First-principles data

| Formula | Space group | System | Theory | Remark | Shortest interatomic distance from B in the bulk crystal (charge state -1) [Å] | Löwdin atomic charge on B in the bulk (q = -1) [e] | Hirshfeld magnetic moment of B in the bulk in charge state -1 [Bohr magnetons] |
|---|---|---|---|---|---|---|---|
| C (carbon) | Fd3̄m | interstitial boron atom at a pure-edge Lomer dislocation, Burgers vector 1/2⟨110⟩, line along ⟨110⟩, glide plane (001), core structure: 5/7 ring, one defect per 10.1 Å of line | r²SCAN | the crystal between the cell's cores is strongly sheared | 1.59 | -0.04 | 0.01 |